Formula; Space group; Case; Theory; Remark; Result
Ti3CN2; P-3m1; neutral V_Ti defect (next to 6 N), 24-atom simulation cell; GGA-PBEsol; -; D(E) averaged from about 0.4 eV below to about 0.4 eV above EF 0.250 states/eV per atom
NbTiHf2N4; Pmn21; -; r²SCAN+rVV10; -; D(E) averaged from about 0.4 eV below to about 0.4 eV above EF 0.339 states/eV per atom
AgIrRu2; Pmmm; -; GGA-PBE; -; D(E) averaged from about 0.4 eV below to about 0.4 eV above EF 1.213 states/eV per atom
MoZrS4; P-6m2; As_S defect (next to 3 Zr), substituted fraction x = 1/16; PBE+D3(BJ); -; D(E) averaged from about 0.4 eV below to about 0.4 eV above EF 0.303 states/eV per atom
Mo3NbS7Se; P3m1; -; GFN1-xTB (tight binding); doubtful: it relaxed to a cell whose proportions differ from the given one's by over 8%; D(E) averaged from about 0.4 eV below to about 0.4 eV above EF 0.257 states/eV per atom
tin; P63/mmc; neutral V_Sn defect (site 1 of 2), 32-atom simulation cell; GGA-PBEsol; -; D(E) averaged from about 0.4 eV below to about 0.4 eV above EF 0.321 states/eV per atom
Al8RuTaTi2; Amm2; -; r²SCAN; -; D(E) averaged from about 0.4 eV below to about 0.4 eV above EF 0.460 states/eV per atom
Fe2P-type Pd2Ge; -; -; r²SCAN; -; D(E) averaged from about 0.4 eV below to about 0.4 eV above EF 0.218 states/eV per atom
VMo3S6Te2; P3m1; P_S defect (site 6 of 6), substituted fraction x = 1/18; PBE+D3(BJ); -; "D(E) averaged from about 0.4 eV below to about 0.4 eV above EF 0.268 states/eV per atom; spin polarization P close to the Fermi level -20.03 %; total magnetization of the cell 2.672 μB; largest on-site spin moment 0.774 μB"
W3HfO8; P1; -; GGA-PBE; -; D(E) averaged from about 0.4 eV below to about 0.4 eV above EF 0.422 states/eV per atom
spinel tricobalt tetrasulfide; -; -; r²SCAN; -; D(E) averaged from about 0.4 eV below to about 0.4 eV above EF 0.648 states/eV per atom
Ti; Fm-3m; Hf substituting for Ti, 1 in 27; LDA; -; D(E) averaged from about 0.4 eV below to about 0.4 eV above EF 1.720 states/eV per atom
Mg2Ag; I4/mmm; Cd substituting for Mg, 1 in 18; TPSS; doubtful; D(E) averaged from about 0.4 eV below to about 0.4 eV above EF 0.219 states/eV per atom
A15 Nb3Sn; Pm-3n; -; LDA; -; D(E) averaged from about 0.4 eV below to about 0.4 eV above EF 1.160 states/eV per atom
NiCoSi4; P4/mmm; -; GGA-PBE; -; D(E) averaged from about 0.4 eV below to about 0.4 eV above EF 0.193 states/eV per atom
Ti3Se2Te4; P3m1; S_Se defect (site 1 of 2), substituted fraction x = 1/8; PBE+D3(BJ); -; D(E) averaged from about 0.4 eV below to about 0.4 eV above EF 0.465 states/eV per atom
Nb6BC3; C2; -; GGA-PBEsol; -; D(E) averaged from about 0.4 eV below to about 0.4 eV above EF 0.405 states/eV per atom
AuLa; Cmcm; -; vdW-DF-C09; -; D(E) averaged from about 0.4 eV below to about 0.4 eV above EF 0.836 states/eV per atom
phosphorus; Cmce; -; LDA; -; D(E) averaged from about 0.4 eV below to about 0.4 eV above EF 0.090 states/eV per atom
B1 hafnium carbide; -; -; GGA-PBEsol; doubtful; D(E) averaged from about 0.4 eV below to about 0.4 eV above EF 0.142 states/eV per atom
MoZrN2; P-6m2; W_Mo defect, x_W = 25%; GGA-PBEsol; -; D(E) averaged from about 0.4 eV below to about 0.4 eV above EF 0.411 states/eV per atom
Ni3Nb; Pmmn; neutral V_Ni defect (site 1 of 2), 32-atom simulation cell; GGA-PBEsol; -; D(E) averaged from about 0.4 eV below to about 0.4 eV above EF 0.659 states/eV per atom
C15 Mg2La; Fd-3m; neutral La vacancy, 24-atom cell; r²SCAN; -; D(E) averaged from about 0.4 eV below to about 0.4 eV above EF 0.944 states/eV per atom
Al6Cu5Ir; Pmmm; neutral V_Cu defect (next to 8 Al and 6 Cu), 24-atom simulation cell; LDA; -; D(E) averaged from about 0.4 eV below to about 0.4 eV above EF 0.259 states/eV per atom